Computed values

α-cristobalite SiO2(101) with 4.9 single silanols per nm², reaction O-GaCl2* + H2O → O-GaCl(OH)* + HCl (co-reactant's ligand exchange; following O-H* + GaCl3 → O-GaCl2* + HCl; the grafted Ga is bonded to one O and one OH of the surface), 1.63 nm² cell by r²SCAN+rVV10 (remark: charges from the smooth valence density) => AIM charge of the reacting Ga atom in the transition structure 1.88 e, AIM charge of the reacting Cl atom in the transition structure -0.70 e, AIM charge of the reacting O atom in the transition structure -1.27 e, AIM charge of the reacting H atom in the transition structure 0.64 e
elementary step CH3CH2I* → CH3CHI* + H* on F-covered Mo(110) with 10.7 preadsorbed F atoms per nm², lateral cell area: 1.12 nm² by r²SCAN+rVV10//rev-vdW-DF2 (remark: the same calculation in rev-vdW-DF2 missed its lab check on clean surfaces' barriers; the layer has a lower arrangement that the search missed; the layer rearranges into a higher form than its reference, and a lower one may exist; any barrier to entering the layer is left out) => E_TS − E(gas-phase reactant) 0.10 eV
N on O's site near the interface of amorphous HfO2 on amorphous InGa3Zn2O8, 1.9 Å into the amorphous HfO2 from interface 1, at a site bonded to 3 Hf + 1 Zn by HSE06 (remark: one site in one model; a metastable level; this method missed its lab check) => ε(0/-1) − E_VBM, a-InGa3Zn2O8 2.12 eV, thermodynamic transition level (0/-1), energy below the conduction band minimum of amorphous InGa3Zn2O8 0.74 eV, ε(0/-1) − E_VBM, a-HfO2 1.57 eV, thermodynamic transition level (0/-1), energy below the conduction band minimum of amorphous HfO2 3.99 eV
β-ZrF4 (-111) surface, reaction Zr(C2H5)2* + F* + Zn(C2H5)2(g) → Zr(C2H5)3* + ZnF(C2H5)(g) at a top Zr atom (originally bonded to 6 F), A = 1.80 nm² per surface cell by ωB97M-V//r²SCAN+rVV10 (remark: not checked against measurements) => ligand uptake energy (negative = exothermic) 2.02 eV
gaseous Sn(NH2), name: amidotin by binary-encounter-Bethe (BEB) theory on G0W0 levels//ωB97X-D3(BJ) (remark: not checked against measurements) => total electron-impact ionization cross section at 8 eV 0.468 Å², total electron-impact ionization cross section at 10 eV 1.12 Å², total electron-impact ionization cross section at 12 eV 2.07 Å², total electron-impact ionization cross section at 15 eV 3.32 Å², total electron-impact ionization cross section at 20 eV 5.08 Å², total electron-impact ionization cross section at 30 eV 6.99 Å²
wurtzite ZnO co-doped with Li (4.17% of cation sites) and Sc (4.17% of cation sites), zero pressure, single Zn44Li2Sc2O48 SQS realization, lowest switching path found with all atoms free to move independently, 48 f.u. by r2SCAN (remark: not checked against measurements) => ferroelectric switching barrier 56.5 meV per formula unit
HfSiO4 in I41/amd, Si on Hf's site next to a vacancy of O, charge -2, atom: Hf with 7 O at 2.03 to 2.34 Å, 2.2 Å from the defect by r²SCAN ΔSCF (remark: such values missed their lab check, which had only other elements; the frozen core may make Hf's shifts 10 to 20% too large) => Hf 4f core-level shift (CLS) referenced to the ideal bulk crystal -1.28 eV, initial-state term of ΔE_B(Hf 4f) (defective minus perfect crystal) -0.90 eV, final-state contribution to the Hf 4f core-level shift relative to the perfect crystal -0.38 eV
amorphous oxide of In and Zn in the atomic ratio 1:1, O atom (bonded to 1 In and 3 Zn; 2.67 Å from the defect) at an O vacancy holding two H (charge 0; as two H on metals; the missing O was bonded to 3 In; nearest metals In at 1.9 Å, In at 2.3 Å, In at 2.4 Å, Zn at 3.2 Å and Zn at 3.3 Å) by r2SCAN (remark: not checked against measurements; a learned potential made the glass; includes a lasting rearrangement of the glass; with the core hole its sign may differ) => O 1s binding energy shift in the initial-state approximation, relative to the O mean in the pristine film 0.31 eV, defect-induced initial-state shift in the O 1s binding energy of the same atom -0.19 eV
gaseous PH2(NCO), name: (isocyanato)phosphine by binary-encounter-Bethe (BEB) theory on G0W0 levels//ωB97X-D3(BJ) (remark: this method missed its lab check) => σ_max (total electron-impact ionization) 8.74 Å²
AlH(CH3) on Al3Sc(111) with mixed Al/Sc termination and a Me-amd precoverage of 2.5 per nm², 2.03 nm² cell, Me-amd: N,N'-dimethylacetamidinate by optB88-vdW//rev-vdW-DF2 (remark: the same calculation in rev-vdW-DF2 missed its lab check on clean surfaces; an adsorbed state may be short-lived; the clean surface's cell may differ in width) => ΔE_ads relative to the clean surface (positive = weaker adsorption) 0.11 eV
gas-phase reaction of the rhodium amidinate complex Rh(Me-amd)(CO)2 with atomic fluorine to form Rh(CH3NC(CH3)NCH2)(CO)2 and HF, Me-amd: N,N'-dimethylacetamidinate by ωB97X-D3(BJ) => net atomic charge of Rh in the first product by Hirshfeld partitioning 0.19 e, F-H distance (new bond, second product) 0.93 Å, second-product Mayer bond order for the newly created F–H bond 0.97, Hirshfeld (stockholder) charge on the second product's F atom -0.22 e
gaseous GaH(OEt), name: ethoxohydridogallium by binary-encounter-Bethe (BEB) theory on G0W0 levels//ωB97X-D3(BJ) (remark: not checked against measurements) => electron energy at the ionization cross section maximum 78 eV